Relaxed structures from a DFT study of interstitial C near the interface of nitrided SiO2 on the polar faces of 4H-SiC

They can include metastable forms and reference structures, such as a clean host or a free molecule. Learned potentials proposed many of the starting structures, and made any amorphous part.

A periodic cell (C84H3N13O62Si122, charge +2), relaxed in r2SCAN:
284
Lattice="11.0972 0 0 -0.4268 11.089 0 -0.4669 -0.38 26.8402" pbc="T T T"
C 7.984 0.69 0.546
C 2.023 2.044 0.73
C 3.287 7.277 0.699
C 0.21 7.939 0.7
C 10.129 2.928 0.798
C 6.347 6.508 0.764
N 5.004 1.367 0.929
C 1.213 5.047 0.868
N 8.376 8.777 0.896
N 5.405 9.556 0.87
N 2.449 10.24 0.949
N 10.542 10.961 0.905
N 7.094 3.598 0.972
N 4.19 4.272 0.981
N 9.252 5.818 1.013
Si 9.726 1.125 1.305
Si 6.68 1.891 1.346
Si 5.03 7.847 1.284
Si 1.995 8.546 1.337
Si 10.045 9.283 1.299
Si 7.104 10 1.25
Si 1.574 0.313 1.365
Si 3.755 2.575 1.363
Si 0.761 3.319 1.427
Si 8.776 4.125 1.426
Si 5.841 4.765 1.432
Si 2.943 5.501 1.427
Si 8.053 7.07 1.413
Si 4.139 10.75 1.36
Si -0.157 6.238 1.474
C 9.682 1.124 3.215
C 6.709 1.848 3.243
C 4.993 7.763 3.201
C 1.992 8.487 3.234
C 10.125 9.23 3.216
C 7.127 10.02 3.187
C 1.577 0.367 3.257
C 3.712 2.582 3.264
C 0.743 3.325 3.297
C 8.83 4.079 3.299
C 5.854 4.82 3.303
C 2.88 5.554 3.298
C -0.121 6.278 3.325
C 7.98 7.049 3.288
C 4.141 10.724 3.252
Si 8.833 10.482 3.846
Si 6.274 0.134 3.877
Si 3.284 0.862 3.893
Si 0.296 1.597 3.885
Si 8.404 2.346 3.887
Si 5.424 3.082 3.898
Si 2.45 3.82 3.913
Si 10.544 4.551 3.923
Si 7.555 5.32 3.921
Si 4.581 6.054 3.905
Si 1.589 6.778 3.91
Si 9.689 7.531 3.91
Si 6.698 8.292 3.862
Si 3.708 9.001 3.866
Si 0.718 9.733 3.878
C 6.274 0.13 5.782
C 3.289 0.864 5.79
C 0.298 1.598 5.779
C 8.41 2.342 5.784
C 5.431 3.085 5.79
C 2.446 3.825 5.799
C 10.547 4.56 5.804
C 7.556 5.316 5.804
C 4.579 6.054 5.795
C 1.586 6.782 5.802
C 9.687 7.529 5.797
C 6.693 8.275 5.772
C 3.71 8.996 5.775
C 0.725 9.727 5.777
C 8.834 10.471 5.755
Si 1.582 0.361 6.4
Si 9.69 1.1 6.394
Si 6.707 1.849 6.416
Si 3.728 2.59 6.411
Si 0.736 3.324 6.408
Si 8.834 4.073 6.407
Si 5.853 4.813 6.421
Si 2.877 5.552 6.415
Si -0.127 6.292 6.412
Si 7.978 7.039 6.419
Si 4.995 7.773 6.418
Si 2.008 8.503 6.424
Si 10.117 9.248 6.413
Si 7.128 9.988 6.407
Si 4.142 10.719 6.413
C 1.579 0.361 8.282
C 9.685 1.1 8.275
C 6.702 1.858 8.308
C 3.729 2.598 8.292
C 0.731 3.332 8.291
C 8.822 4.084 8.281
C 5.844 4.817 8.311
C 2.874 5.558 8.295
C -0.139 6.304 8.29
C 7.976 7.041 8.312
C 4.988 7.774 8.311
C 2.001 8.508 8.323
C 10.114 9.257 8.307
C 7.122 9.991 8.303
C 4.136 10.723 8.312
Si -0.119 -0.112 8.941
Si 7.985 0.622 8.941
Si 4.996 1.359 8.946
Si 2.034 2.072 8.895
Si 10.091 2.83 8.873
Si 7.13 3.586 8.942
Si 1.163 5.088 8.894
Si 9.265 5.798 8.937
Si 6.27 6.539 8.949
Si 8.41 8.766 8.945
Si 4.144 4.319 8.951
Si 3.287 7.273 8.961
Si 0.289 8.015 8.956
Si 5.419 9.488 8.953
Si 2.429 10.23 8.96
C 10.077 2.835 10.722
C -0.115 -0.097 10.845
C 7.981 0.632 10.837
C 4.987 1.366 10.839
C 2.039 2.066 10.756
C 7.132 3.597 10.836
C 1.157 5.107 10.753
C 9.262 5.8 10.836
C 6.266 6.544 10.842
C 8.407 8.78 10.836
C 4.14 4.325 10.855
C 3.273 7.27 10.864
C 0.271 8.018 10.861
C 5.407 9.483 10.852
C 2.418 10.232 10.867
Si 0.72 3.338 11.162
Si 7.978 7.05 11.446
Si 1.58 0.397 11.52
Si 9.699 1.147 11.453
Si 6.691 1.876 11.458
Si 3.695 2.602 11.477
Si 8.855 4.068 11.455
Si 5.852 4.823 11.489
Si 2.836 5.54 11.495
Si -0.134 6.278 11.495
Si 4.975 7.753 11.507
Si 1.974 8.502 11.492
Si 10.108 9.284 11.487
Si 7.11 10.002 11.471
Si 4.131 10.73 11.477
C 0.727 3.327 12.885
C 9.719 1.172 13.348
C 6.678 1.885 13.323
C 7.987 7.059 13.304
C 3.682 2.611 13.381
C 8.894 4.053 13.373
C 5.89 4.83 13.395
C 2.819 5.502 13.422
C -0.137 6.254 13.438
C 4.96 7.723 13.424
C 1.961 8.493 13.369
C 10.104 9.314 13.391
C 7.103 10.009 13.354
C 4.132 10.716 13.363
C 1.585 0.416 13.507
Si 0.35 1.842 13.919
Si 8.398 2.362 13.95
Si 2.204 3.739 13.905
Si -0.38 4.387 13.922
Si 7.64 5.334 13.929
Si 3.676 8.989 13.94
Si 6.248 0.163 13.97
Si 3.327 0.89 14.031
Si 5.413 3.13 14.011
Si 9.663 7.588 13.964
Si 6.689 8.265 13.988
Si 8.796 10.556 13.965
Si 4.539 5.963 14.072
Si 1.56 6.743 14.055
Si 0.704 9.744 14.088
C 0.735 3.303 15.209
O 7.882 5.47 15.545
H 6.698 8.257 15.468
O 8.386 2.191 15.586
O 3.473 8.955 15.561
O 8.554 10.738 15.599
N 6.299 0.412 15.709
O 3.637 0.97 15.652
O 4.532 5.674 15.707
N 9.471 7.785 15.672
N 5.369 3.106 15.766
N 1.626 6.806 15.816
N 0.716 9.419 15.834
Si 7.922 0.753 16.221
Si 5.056 1.468 16.321
H 0.723 3.274 16.298
Si 2.122 8.438 16.293
Si 8.946 6.32 16.417
O 10.326 5.428 16.583
Si 10.451 8.765 16.716
Si 4.997 4.494 16.754
Si 0.58 6.228 17.061
O 6.113 5.169 17.728
O 0.002 7.626 17.708
O 7.92 0.861 17.797
O 3.901 3.927 17.848
O 8.247 6.729 17.782
O 2.568 8.381 17.82
O 4.918 1.528 17.936
O 9.749 9.655 17.862
O 1.138 5.589 18.457
Si 6.877 6.336 18.539
O 5.979 7.676 18.686
O 0.279 0.621 18.842
Si 3.987 2.587 18.779
O 2.52 1.946 18.964
Si 10.003 10.45 19.246
Si 7.617 0.377 19.303
O 6.02 10.334 19.339
Si 2.48 8.825 19.355
O 2.064 10.379 19.381
Si 1.722 0.709 19.581
Si 5.544 8.824 19.746
O 8.998 -0.254 19.816
Si 0.657 6.354 19.829
O 7.429 5.801 19.955
O 3.951 8.734 19.989
O 10.163 6.156 20.141
O 1.452 7.756 20.081
O 7.399 1.726 20.16
O 4.597 2.824 20.248
O -0.378 9.767 20.572
Si 8.786 5.496 20.776
O 8.919 3.877 20.899
O 1.885 4.232 21.015
O 6.225 8.427 21.149
O 1.423 0.824 21.183
C 1.368 5.282 21.274
Si 7.9 2.693 21.369
Si 5.105 2.63 21.767
Si 0.204 10.639 21.841
O 6.534 3.384 21.925
O 5.411 1.084 22.166
O 8.592 6.153 22.228
O 7.569 10.424 22.162
O 8.641 1.823 22.521
Si 6.586 9.2 22.506
O 10.514 0.021 22.772
O 3.974 3.151 22.796
O 1.249 9.867 22.816
Si 8.96 0.308 23.006
Si 1.321 5.742 23.192
O 5.28 9.799 23.24
Si 5.262 0.23 23.533
Si 7.73 6.619 23.495
O 2.366 6.927 23.462
O 7.32 8.165 23.462
O 6.415 5.69 23.669
O 1.851 4.378 23.826
O -0.114 6.13 23.768
O 3.699 0.222 23.863
Si 3.244 3.622 24.148
Si 2.029 10.345 24.163
O 8.617 -0.017 24.575
O 4.615 7.292 24.711
O 6.131 0.848 24.779
O 8.622 6.552 24.823
Si 3.03 7.536 24.812
O 4.276 4.633 24.872
Si 5.34 5.843 24.852
O 2.601 9.062 24.946
O 1.49 0.104 25.137
O 2.719 2.456 25.133
Si 10.091 6.042 25.132
O -0.026 2.172 25.214
O 8.275 2.343 25.348
Si 7.596 0.845 25.505
O 9.957 4.458 25.466
Si 1.434 1.624 25.697
Si 9.737 2.892 25.817
O 2.534 6.701 26.124
O -0.293 7.134 26.137
O 6.186 5.887 26.223
H 0.789 4.671 26.617

A periodic cell (C84H3N13O62Si122, charge +2), relaxed in r2SCAN:
284
Lattice="11.0972 0 0 -0.4268 11.089 0 -0.4669 -0.38 26.8402" pbc="T T T"
C 7.992 0.696 0.548
C 2.034 2.054 0.739
C 3.301 7.292 0.716
C 0.219 7.954 0.732
C 10.139 2.935 0.805
C 6.36 6.521 0.777
N 5.012 1.375 0.928
C 1.219 5.058 0.871
N 8.386 8.785 0.898
N 5.412 9.56 0.868
N 2.457 10.245 0.944
N 10.552 10.969 0.905
N 7.105 3.608 0.967
N 4.2 4.282 0.973
N 9.268 5.834 1.002
Si 9.736 1.129 1.322
Si 5.043 7.854 1.31
Si 10.052 9.293 1.323
Si 7.112 10.003 1.267
Si 1.582 0.317 1.383
Si 6.688 1.901 1.36
Si 3.77 2.585 1.382
Si 0.77 3.33 1.445
Si 8.784 4.136 1.439
Si 5.853 4.774 1.444
Si 2.952 5.509 1.436
Si 8.063 7.082 1.431
Si 2.004 8.554 1.357
Si 4.147 10.757 1.374
Si -0.146 6.251 1.501
C 9.689 1.132 3.22
C 6.718 1.856 3.246
C 5.003 7.772 3.212
C 2.001 8.496 3.243
C 10.132 9.24 3.226
C 7.135 10.027 3.192
C 1.585 0.375 3.262
C 3.721 2.59 3.269
C 0.752 3.333 3.303
C 8.839 4.089 3.302
C 5.864 4.828 3.305
C 2.889 5.563 3.298
C -0.111 6.285 3.338
C 7.992 7.056 3.294
C 4.149 10.731 3.256
Si 6.283 0.14 3.886
Si 3.295 0.867 3.902
Si 0.306 1.602 3.896
Si 8.414 2.352 3.896
Si 5.435 3.088 3.907
Si 2.461 3.827 3.923
Si 10.553 4.558 3.937
Si 7.564 5.327 3.931
Si 4.591 6.06 3.914
Si 1.6 6.785 3.922
Si 9.698 7.539 3.924
Si 6.709 8.297 3.873
Si 3.719 9.006 3.877
Si 0.729 9.737 3.889
Si 8.842 10.487 3.858
C 6.281 0.136 5.786
C 3.296 0.871 5.793
C 0.305 1.604 5.784
C 8.417 2.349 5.787
C 5.438 3.091 5.793
C 2.453 3.832 5.803
C 10.553 4.566 5.811
C 7.563 5.322 5.808
C 4.586 6.061 5.798
C 1.594 6.789 5.807
C 9.694 7.536 5.804
C 6.701 8.281 5.777
C 3.717 9.003 5.78
C 0.732 9.734 5.782
C 8.84 10.479 5.762
Si 1.587 0.368 6.404
Si 9.694 1.108 6.399
Si 6.712 1.858 6.419
Si 3.733 2.597 6.414
Si 0.741 3.332 6.414
Si 8.838 4.081 6.411
Si 5.858 4.821 6.424
Si 2.882 5.561 6.42
Si -0.122 6.302 6.416
Si 7.984 7.048 6.423
Si 5 7.782 6.421
Si 2.014 8.512 6.427
Si 10.122 9.258 6.417
Si 7.133 9.998 6.411
Si 4.147 10.728 6.417
C 1.587 0.363 8.285
C 9.693 1.103 8.28
C 6.71 1.86 8.311
C 3.736 2.599 8.293
C 0.74 3.333 8.295
C 8.831 4.086 8.284
C 5.852 4.819 8.313
C 2.881 5.561 8.298
C -0.13 6.307 8.293
C 7.983 7.044 8.315
C 4.996 7.777 8.314
C 2.01 8.511 8.326
C 10.122 9.26 8.312
C 7.13 9.994 8.307
C 4.144 10.726 8.315
Si -0.113 -0.106 8.937
Si 7.99 0.628 8.937
Si 5.001 1.364 8.941
Si 2.038 2.076 8.89
Si 10.096 2.836 8.87
Si 7.134 3.59 8.936
Si 4.147 4.323 8.943
Si 1.166 5.092 8.888
Si 9.268 5.803 8.929
Si 6.274 6.545 8.943
Si 0.295 8.022 8.949
Si 8.414 8.772 8.941
Si 5.424 9.495 8.948
Si 3.292 7.279 8.954
Si 2.434 10.236 8.954
C 10.087 2.834 10.724
C -0.107 -0.098 10.85
C 7.991 0.633 10.84
C 4.995 1.364 10.841
C 2.046 2.065 10.757
C 7.138 3.595 10.835
C 1.165 5.102 10.752
C 9.268 5.799 10.833
C 6.274 6.544 10.842
C 8.415 8.779 10.84
C 4.146 4.322 10.851
C 3.281 7.271 10.866
C 0.281 8.018 10.862
C 5.417 9.485 10.855
C 2.427 10.232 10.871
Si 0.733 3.331 11.153
Si 9.71 1.143 11.442
Si 6.702 1.872 11.445
Si 8.864 4.063 11.437
Si 7.988 7.047 11.432
Si 1.591 0.392 11.505
Si 3.706 2.596 11.463
Si 5.859 4.818 11.467
Si 2.849 5.536 11.472
Si -0.126 6.274 11.467
Si 4.988 7.752 11.49
Si 1.987 8.501 11.477
Si 10.118 9.279 11.474
Si 7.122 10 11.46
Si 4.143 10.727 11.467
C 0.736 3.323 12.881
C 6.685 1.884 13.321
C 7.993 7.055 13.305
C 9.728 1.17 13.35
C 3.688 2.607 13.381
C 8.897 4.054 13.371
C 5.889 4.828 13.382
C 2.828 5.5 13.411
C -0.135 6.25 13.425
C 4.968 7.723 13.422
C 1.968 8.494 13.375
C 10.108 9.305 13.4
C 7.114 10.01 13.356
C 4.138 10.713 13.368
C 1.591 0.411 13.525
Si 0.36 1.838 13.91
Si 8.407 2.358 13.934
Si 2.219 3.735 13.886
Si -0.376 4.379 13.891
Si 7.632 5.324 13.9
Si 9.673 7.573 13.939
Si 3.691 8.986 13.929
Si 6.259 0.161 13.955
Si 3.337 0.887 14.026
Si 5.421 3.126 13.99
Si 4.549 5.964 14.047
Si 1.567 6.734 13.994
Si 6.697 8.265 13.976
Si 8.806 10.554 13.957
Si 0.706 9.739 14.072
C 0.753 3.318 15.203
O 7.828 5.459 15.537
H 6.717 8.252 15.46
O 8.402 2.187 15.578
O 3.484 8.929 15.566
O 8.58 10.722 15.612
N 6.313 0.407 15.707
O 3.651 0.969 15.656
O 4.533 5.685 15.698
N 9.502 7.738 15.685
N 5.382 3.111 15.76
N 1.604 6.782 15.789
N 0.708 9.38 15.86
Si 7.937 0.751 16.199
Si 5.075 1.47 16.302
H 0.741 3.27 16.295
Si 2.127 8.412 16.258
Si 8.908 6.284 16.385
O 10.279 5.36 16.55
Si 4.999 4.5 16.726
Si 10.428 8.758 16.695
Si 0.593 6.065 16.929
O 6.088 5.186 17.743
O 7.937 0.87 17.782
O 3.891 3.938 17.826
O 8.261 6.695 17.782
O -0.064 7.501 17.767
O 2.5 8.338 17.809
O 4.934 1.536 17.928
O 9.787 9.577 17.922
O 1.069 5.589 18.436
Si 6.861 6.359 18.522
Si 3.988 2.594 18.739
O 5.995 7.723 18.654
O 0.263 0.631 18.819
O 2.514 1.955 18.925
Si 7.602 0.411 19.279
Si 0.322 6.807 19.283
Si 2.474 8.842 19.323
O 2.057 10.391 19.347
O 5.992 10.378 19.333
Si 9.987 10.474 19.252
Si 1.716 0.723 19.542
Si 5.539 8.858 19.72
O 8.976 -0.245 19.799
O 7.406 5.872 19.966
O 1.38 7.784 20.023
O 3.938 8.728 19.955
O 7.407 1.771 20.131
O 10.153 6.256 20.108
O 4.56 2.846 20.23
O -0.389 9.797 20.577
Si 8.773 5.562 20.757
O 8.921 3.942 20.866
C 1.715 4.4 20.881
O 1.421 0.854 21.147
O 6.21 8.469 21.128
Si 7.897 2.747 21.337
O 1.38 5.261 21.559
Si 5.101 2.673 21.738
Si 0.197 10.685 21.838
O 6.523 3.447 21.871
O 7.562 10.476 22.134
O 5.433 1.147 22.168
O 8.632 6.205 22.22
O 8.63 1.88 22.495
Si 6.583 9.248 22.48
O 10.504 0.091 22.746
O 3.934 3.212 22.745
O 1.245 9.912 22.806
Si 8.944 0.362 22.993
O 5.275 9.843 23.213
O 7.326 8.206 23.421
Si 5.272 0.276 23.527
Si 1.342 5.802 23.523
Si 7.741 6.665 23.477
O 2.377 6.976 23.492
O 6.443 5.712 23.647
O 3.697 0.288 23.805
O -0.146 6.136 23.818
O 1.872 4.377 23.873
Si 2.042 10.405 24.142
Si 3.298 3.613 24.173
O 8.602 0.004 24.548
O 4.663 7.319 24.65
O 6.132 0.874 24.778
O 4.312 4.656 24.846
Si 5.383 5.869 24.848
O 8.605 6.611 24.822
Si 3.105 7.616 24.839
O 2.669 9.135 24.905
O 1.498 0.138 25.119
O 2.75 2.456 25.133
O 0.003 2.22 25.214
Si 10.028 6.055 25.216
O 8.291 2.342 25.341
Si 7.599 0.851 25.524
O 9.919 4.463 25.451
Si 1.445 1.644 25.725
Si 9.742 2.892 25.838
O 2.578 6.757 26.105
O 6.196 5.919 26.221
O -0.29 7.136 26.156
H 0.782 4.675 26.62

A periodic cell (C84H3N13O62Si122, charge -1, net moment 1 μB), relaxed in r2SCAN:
284
Lattice="11.0972 0 0 -0.4268 11.089 0 -0.4669 -0.38 26.8402" pbc="T T T"
C 8.004 0.695 0.569
C 2.039 2.055 0.732
C 0.212 7.954 0.699
C 10.144 2.935 0.819
C 6.343 6.531 0.787
C 3.369 7.322 0.811
N 5.026 1.391 0.936
C 1.232 5.074 0.875
N 8.392 8.791 0.908
N 5.427 9.575 0.904
N 2.482 10.26 0.947
N 10.564 10.972 0.919
N 7.115 3.614 0.982
N 4.215 4.298 0.976
N 9.263 5.827 1.019
Si 9.75 1.133 1.328
Si 4.993 7.85 1.331
Si 2.086 8.502 1.277
Si 10.069 9.288 1.32
Si 7.112 10.001 1.281
Si 1.608 0.313 1.379
Si 6.695 1.91 1.361
Si 3.778 2.612 1.364
Si 0.788 3.35 1.431
Si 8.791 4.143 1.442
Si 5.853 4.789 1.44
Si 2.982 5.619 1.372
Si 8.056 7.08 1.412
Si 4.159 10.761 1.369
Si -0.136 6.259 1.472
C 9.702 1.141 3.231
C 2 8.519 3.232
C 10.14 9.251 3.233
C 7.153 10.038 3.212
C 1.595 0.386 3.267
C 6.728 1.865 3.255
C 3.729 2.602 3.267
C 0.764 3.344 3.301
C 8.849 4.097 3.311
C 5.874 4.839 3.312
C 2.904 5.57 3.292
C -0.1 6.298 3.327
C 8 7.066 3.293
C 5.048 7.799 3.264
C 4.159 10.745 3.264
Si 6.292 0.147 3.884
Si 3.306 0.879 3.893
Si 0.321 1.616 3.887
Si 8.424 2.362 3.894
Si 5.441 3.102 3.899
Si 2.476 3.853 3.906
Si 10.568 4.573 3.923
Si 7.572 5.34 3.925
Si 4.597 6.083 3.905
Si 1.622 6.803 3.895
Si 9.71 7.546 3.909
Si 6.725 8.308 3.889
Si 3.725 9.009 3.865
Si 0.745 9.741 3.877
Si 8.856 10.496 3.859
C 6.291 0.148 5.792
C 3.304 0.884 5.794
C 0.314 1.619 5.785
C 8.426 2.362 5.792
C 5.446 3.103 5.795
C 2.461 3.844 5.802
C 10.563 4.579 5.808
C 7.572 5.336 5.811
C 4.596 6.072 5.803
C 1.604 6.802 5.801
C 9.705 7.547 5.801
C 6.722 8.296 5.799
C 3.724 9.017 5.785
C 0.739 9.749 5.785
C 8.851 10.493 5.769
Si 1.595 0.381 6.395
Si 9.704 1.122 6.394
Si 6.719 1.87 6.414
Si 3.739 2.611 6.406
Si 0.751 3.346 6.404
Si 8.848 4.096 6.404
Si 5.865 4.835 6.417
Si 2.89 5.574 6.407
Si -0.11 6.316 6.404
Si 7.997 7.061 6.422
Si 5.01 7.796 6.412
Si 2.022 8.524 6.415
Si 10.133 9.27 6.41
Si 7.145 10.011 6.412
Si 4.154 10.739 6.409
C 1.595 0.379 8.282
C 9.7 1.118 8.279
C 6.717 1.875 8.311
C 3.743 2.614 8.292
C 0.746 3.349 8.293
C 8.838 4.1 8.283
C 5.859 4.832 8.313
C 2.888 5.574 8.295
C -0.122 6.32 8.288
C 7.993 7.055 8.319
C 5.003 7.79 8.313
C 2.016 8.524 8.322
C 10.129 9.273 8.31
C 7.138 10.01 8.311
C 4.151 10.74 8.314
Si -0.106 -0.092 8.93
Si 7.997 0.643 8.934
Si 5.007 1.379 8.935
Si 2.044 2.092 8.884
Si 10.103 2.851 8.866
Si 7.141 3.605 8.933
Si 4.154 4.338 8.939
Si 1.174 5.107 8.884
Si 9.278 5.816 8.927
Si 6.28 6.558 8.939
Si 3.298 7.292 8.948
Si 0.302 8.034 8.943
Si 8.422 8.785 8.936
Si 5.43 9.507 8.943
Si 2.44 10.249 8.946
C 10.091 2.85 10.721
C 1.171 5.119 10.75
C -0.103 -0.081 10.84
C 7.995 0.647 10.837
C 5 1.379 10.837
C 2.05 2.083 10.751
C 7.144 3.61 10.835
C 9.275 5.812 10.833
C 6.277 6.556 10.839
C 8.42 8.792 10.833
C 4.152 4.338 10.851
C 3.285 7.284 10.861
C 0.285 8.032 10.855
C 5.42 9.496 10.85
C 2.43 10.246 10.862
Si 0.738 3.348 11.151
Si 9.715 1.159 11.438
Si 6.707 1.886 11.442
Si 8.87 4.078 11.44
Si 7.992 7.06 11.426
Si 1.595 0.409 11.496
Si 3.71 2.612 11.459
Si 5.865 4.833 11.471
Si 2.852 5.552 11.477
Si -0.118 6.29 11.475
Si 4.99 7.763 11.491
Si 1.99 8.514 11.473
Si 10.123 9.295 11.466
Si 7.126 10.012 11.452
Si 4.146 10.74 11.458
C 0.734 3.343 12.878
C 9.729 1.186 13.343
C 6.689 1.896 13.315
C 7.994 7.07 13.29
C 7.115 10.02 13.343
C 3.69 2.623 13.373
C 8.901 4.067 13.373
C 5.895 4.84 13.388
C 2.828 5.516 13.414
C -0.13 6.269 13.426
C 4.968 7.733 13.421
C 1.97 8.509 13.358
C 10.113 9.328 13.376
C 4.141 10.726 13.352
C 1.594 0.431 13.495
Si 6.26 0.169 13.943
Si 0.363 1.855 13.902
Si 8.408 2.371 13.937
Si 2.216 3.751 13.887
Si -0.371 4.401 13.905
Si 7.643 5.345 13.909
Si 9.671 7.599 13.935
Si 3.685 8.999 13.924
Si 8.808 10.566 13.944
Si 3.336 0.899 14.006
Si 5.423 3.135 13.989
Si 1.569 6.757 14.029
Si 6.699 8.276 13.969
Si 4.547 5.97 14.059
Si 0.713 9.76 14.061
C 0.747 3.318 15.199
O 7.86 5.494 15.532
H 6.711 8.268 15.451
O 3.641 0.97 15.634
O 8.39 2.194 15.581
N 9.462 7.809 15.645
O 3.476 8.965 15.551
O 8.566 10.743 15.586
N 6.308 0.406 15.69
O 4.533 5.665 15.704
N 5.377 3.1 15.753
N 1.622 6.822 15.794
N 0.716 9.44 15.816
Si 7.927 0.751 16.2
Si 5.063 1.459 16.292
H 0.738 3.291 16.289
Si 2.117 8.451 16.271
Si 8.929 6.35 16.387
O 10.302 5.45 16.549
Si 5.006 4.481 16.74
Si 10.448 8.783 16.682
Si 0.561 6.247 17.023
O 6.127 5.157 17.711
O -0.01 7.643 17.673
O 7.916 0.842 17.782
O 8.233 6.762 17.757
O 2.562 8.4 17.802
O 9.739 9.66 17.838
O 4.925 1.495 17.907
O 3.933 3.904 17.858
O 1.103 5.584 18.403
Si 6.883 6.324 18.526
O 5.96 7.644 18.699
O 0.268 0.617 18.808
Si 4.002 2.548 18.765
O 2.52 1.926 18.922
Si 9.996 10.445 19.224
Si 7.605 0.345 19.281
Si 2.451 8.805 19.346
O 6.01 10.302 19.316
O 2.046 10.367 19.388
Si 1.71 0.705 19.555
Si 5.522 8.801 19.748
Si 0.663 6.302 19.823
O 8.56 10.807 19.798
O 7.454 5.767 19.921
O 1.413 7.736 20.034
O 3.928 8.72 19.976
O 7.388 1.683 20.151
O 4.628 2.694 20.234
O 10.169 6.11 20.159
O -0.381 9.782 20.554
Si 8.79 5.45 20.779
O 8.903 3.825 20.868
O 2.258 4.33 20.85
O 1.388 0.858 21.146
C 1.499 5.191 21.102
O 6.205 8.419 21.151
Si 7.891 2.648 21.363
Si 5.106 2.518 21.767
Si 0.198 10.662 21.823
O 6.518 3.311 21.925
O 5.415 0.975 22.187
O 8.506 6.057 22.23
O 7.581 10.385 22.169
O 8.632 1.788 22.515
Si 6.601 9.158 22.52
O 10.508 0.014 22.764
O 3.968 3.001 22.777
O 1.264 9.918 22.773
Si 8.954 0.282 23.023
O 2.309 7.004 22.963
O 5.313 9.734 23.294
O 7.355 8.112 23.439
O 1.819 4.253 23.528
Si 7.661 6.539 23.507
Si 5.272 0.159 23.586
Si 1.37 5.8 23.611
O 6.294 5.697 23.667
O -0.22 6.06 23.717
O 3.723 0.106 23.962
Si 3.178 3.561 24.059
Si 1.987 10.29 24.186
Si 2.815 7.418 24.515
O 8.618 -0.039 24.585
O 4.398 7.208 24.657
O 6.149 0.817 24.796
O 4.212 4.55 24.803
O 8.536 6.426 24.833
Si 5.203 5.818 24.86
O 2.4 8.915 24.898
O 1.459 0.075 25.141
O 2.653 2.428 25.076
Si 10.046 6.023 25.134
O 1.914 6.218 25.139
O -0.058 2.124 25.221
O 8.279 2.322 25.355
Si 7.609 0.826 25.542
O 9.97 4.434 25.49
Si 1.408 1.598 25.709
Si 9.736 2.878 25.846
O -0.426 7.166 26.128
O 6.061 5.923 26.211
H 0.802 4.716 26.626
